Computed values

α-quartz silica [P3<sub>2</sub>21], H<sub>i</sub>–As<sub>Si</sub>, charge -1, spin 1/2, about C1 symmetry, nucleus: O with 1 Si at 1.60 Å and 1 As at 1.87 Å, 1.87 Å from the atom with the most spin by r2SCAN on HSE06 geometries (remark: this charge is never the stable one; in a test radical the isotropic part was over 25% off the all-electron value) -> a<sub>iso</sub>(¹⁷O) -7.68 MHz, electron–nuclear dipolar coupling constant T for ¹⁷O (A∥ = A<sub>iso</sub> + 2T) -5.96 MHz
monoclinic hafnium oxide, Co<sub>Hf</sub>, charge +2, spin 3/2, about C1 symmetry, nucleus: O with 3 Hf at 2.13 to 2.20 Å, 2.9 Å from the atom with the most spin by DD-PBE0 on HSE06 geometries (remark: a lower, rearranged state exists; the ground state is unsure) -> a<sub>iso</sub>(¹⁷O) -15.8 MHz, electron–nuclear dipolar coupling constant T for ¹⁷O (A∥ = A<sub>iso</sub> + 2T) -39.1 MHz, electric quadrupole interaction constant eQV_zz/h of O-17 -12.3 MHz, Voronoi spin population of the atom 0.751 electrons
θ-alumina [C2/m], V<sub>O</sub>, charge -1, spin 1/2, on the O site with 3 Al at a mean 1.79 Å, about Cs symmetry, nucleus: O with 3 Al at 1.81 to 1.86 Å, 4.18 Å from the atom with the most spin, mean of 2 alike by DD-PBE0 on HSE06 geometries -> a<sub>iso</sub>(¹⁷O) -37.0 MHz, electron–nuclear dipolar coupling constant T for ¹⁷O (A∥ = A<sub>iso</sub> + 2T) -3.53 MHz, electric quadrupole interaction constant eQV_zz/h of O-17 2.52 MHz, Voronoi spin population of the atom 0.029 electrons